We ran r²SCAN+U on monoclinic MgFeF$_5$ (#15) and found that its electron DOS mass m$_{de}$ is 50 mₑ, its effective DOS N$_c$ (T = 300 K) is 8.7e+21 cm^-3, its gap to the next-higher conduction band in the same spin channel is 0.00 eV, its effective mass of a hole (m*$_h$) is 10 mₑ, its hole DOS effective mass is 12 mₑ and its valence-band effective DOS at 300 K is 1.1e+21 cm^-3.
We ran r²SCAN on monoclinic FeGeP$_6$ (#12) and found that its reflectance at 450 nm is 48 %, its reflectance at 550 nm is 45 %, its reflectance at 633 nm is 45 % and its reflectance at 650 nm is 45 %.